Computed values

[rev-vdW-DF2] C6H6* on O-precovered Mo(110), 11.4 O nm⁻², A = 1.75 nm² (remark: the layer has a lower arrangement that the search missed): shortest interfacial C–Mo bond, adsorbate C to surface Mo = 2.29 Å, longest C–C bond in the adsorbed species = 1.47 Å